Computed values

According to HSE06 hybrid DFT, the Al_{Si}-N_{Si} associate in Si (charge -1, spin 1/2, about Cs symmetry, nucleus: N with 2 Si at 1.79 Å and 1 Al at 1.95 Å, part of the defect, 3.03 Å from the atom with the most spin) has a site-projected net spin of p character (PAW sphere) of 0.040 electrons. According to r2SCAN meta-GGA, a (50-51) twin boundary in MoP with the WC structure (remark: not checked against measurements; a lower structure may exist; may depend on the cell's size) has a W_sep (to plain, relaxed crystal faces) of 3.82 J/m².